With LDA, we obtain for MoW2GeSi5 (Fmm2) (+0.8% biaxial strain in the (001) plane) a maximum distance from Ge to its first-shell neighbors of 2.659 Å and a strain perpendicular to the (001) plane of -0.288 %.
Calculations on Ni3PtGeSi3 (Pm) (+1.2% biaxial strain in the (010) plane) with PBEsol yield a maximum distance from Ge to its first-shell neighbors of 2.586 Å and a strain perpendicular to the (010) plane of -1.567 %.
Calculations on orthorhombic RhGe with r2SCAN yield a maximum distance from Ge to its first-shell neighbors of 2.864 Å.
With PBE, we obtain for Ge5SiN8 (Pm) (at 20 GPa) a maximum distance from Ge to its first-shell neighbors of 1.854 Å and a volume change of -9.927 %.
With PBE, we obtain for CoNiGeSi (P21) (-1% biaxial strain in the (100) plane) a maximum distance from Ge to its first-shell neighbors of 2.898 Å and a strain perpendicular to the (100) plane of 1.055 %.
Calculations on Ni3PdGe2Si2 (Pm) (-2% biaxial strain in the (001) plane) with PBE yield a maximum distance from Ge to its first-shell neighbors of 2.723 Å and a strain perpendicular to the (001) plane of 2.479 %.
Calculations on Ge8SSe7 (Pm) (+1.5% biaxial strain in the (001) plane) with rev-vdW-DF2 yield a maximum distance from Ge to its first-shell neighbors of 2.621 Å and a strain perpendicular to the (001) plane of -0.564 %.
With r2SCAN, we obtain for MoW3GeSi7 (Pm) (-2% biaxial strain in the (010) plane) a maximum distance from Ge to its first-shell neighbors of 2.644 Å and a strain perpendicular to the (010) plane of 0.700 %.